Computed values

## beta-silicon nitride (space group P6$_3$/m, no. 176), point defect $\mathrm{P_{N}}$, 3-coordinate N site, mean N–Si bond length 1.74 Å, spin-only moments 1 μB (charge -1) and 0 μB (charge -2), charge -2 in a higher-lying local minimum
HISS results
remark: one charge is never the lowest (negative U); such values missed their lab check
relaxation energy (charge -1, from the geometry of charge -2): 2.01 eV
Huang Rhys factor (charge -1, from the geometry of charge -2): 37
effective phonon energy (charge -1, along the -1/-2 configuration coordinate): 51 meV
relaxation energy (charge -2, from the geometry of charge -1): 1.51 eV
Huang Rhys factor (charge -2, from the geometry of charge -1): 26
effective phonon energy (charge -2, along the -1/-2 configuration coordinate): 54 meV